Simulation summary

Calculations on GeSiN2O (Cm) with LAK yield a theoretical band gap of 4.2 eV.